Formula  System  Method  Remark  Log10 of the uptake rate on NH-covered TiN over that on SiO2 (250 °C)
TiN(111), with a full layer of NH in the places of the next N versus amorphous SiO2 with 4.1 OH per nm²  initial uptake of MoCl5 after the inhibitor (dimethylamino)trimethylsilane (100 Pa; a full layer wherever it stays), precursor pressure of 10 Pa  transition-state theory on optB88-vdW//r²SCAN+rVV10 (no better than guessing on published processes)  r2SCAN+rVV10 missed its lab check on sticking probabilities; first steps on ideal surfaces, not a film's selectivity; one patch of a glass that a learned potential made; the slab has a lower form; this approach missed its lab check on selectivity  13.7